{"compound": "aqueous cleavage of the Si-N bond of Si(NH2)3-NHSiH3 (a cluster model of silicon nitride) by HO2⁻ (keeping its O-O bond)", "system": "associative pathway, 3 additional explicit waters, etchant concentration 1 mol/L", "method": "ωB97M-V/C-PCM//B3LYP-D4", "remark": "this method missed its lab check; in ωB97M-V/SMD it lies below a neighboring minimum, so is no barrier from that side", "ΔG(isolated reactants → TS3) at 25 °C with Si-N bond breaking and H transfer in TS3 [kJ mol⁻¹]": 61.0}